Calculated properties

Q: What does r²SCAN give for ScTiC2 (I41/amd)?
A: The net moment is 0.00 μB per atom.

Task: estimate the r²SCAN result for LiCa$_4$B$_3$N$_6$ (No. 229).
Answer: net moment 0.00 μB per atom

Task: estimate the r²SCAN result for Chevrel-phase TmMo$_6$S$_8$ (remark: 4f moments left out).
Answer: net moment 0.00 μB per atom

Q: What does r²SCAN give for Cu$_2$Se (No. 2)?
A: The net moment is 0.00 μB per atom.

Q: What does r2SCAN+D4 give for W$_{12}$Te$_2$Se$_{11}$S$_{11}$ (No. 157)?
A: The net moment is 0.00 μB per atom.

Q: What does r²SCAN give for Ag$_9$Au$_{17}$Sb (No. 44)?
A: The net moment is 0.00 μB per atom.

Task: estimate the r2SCAN+rVV10 result for KCaSb (No. 216).
Answer: net moment 0.00 μB per atom

Q: What does r2SCAN+rVV10 give for In$_2$(CN$_2$)$_3$ (No. 150)?
A: The net moment is 0.00 μB per atom.

Q: What does r²SCAN give for Mn$_3$Fe$_7$B$_{10}$ (No. 56)?
A: The net moment is 1.00 μB per atom.

Q: What does r2SCAN+D4 give for TaSe$_2$ (No. 166)?
A: The net moment is 0.00 μB per atom.

Task: estimate the r²SCAN result for MnRhPdGa (No. 11).
Answer: net moment 0.00 μB per atom

Q: What does r²SCAN give for Sc$_7$Ga(AsO$_4$)$_8$ (No. 115)?
A: The net moment is 0.00 μB per atom.

Q: What does r2SCAN+U+rVV10 give for Cu$_5$Ga$_5$O$_{10}$N$_2$ (No. 10)?
A: The net moment is 0.00 μB per atom.

Q: What does r²SCAN give for La2ScAlO6 (R-3)?
A: The net moment is 0.00 μB per atom.

Task: estimate the r²SCAN result for NaRh$_2$Au$_2$In$_7$ (No. 35).
Answer: net moment 0.00 μB per atom

Q: What does r²SCAN give for NaCuTe (P63/mmc)?
A: The net moment is 0.00 μB per atom.